DFT (r2SCAN) predicts that the (010) surface of ZrGeO4 (Cmmm) (6.8 Å film) has a computed minimum direct band gap of 2.418 eV.